According to RPA@r²SCAN, SiS2 [P63/mmc] has a total-energy difference E − E_P6322 of 264.9 meV/atom.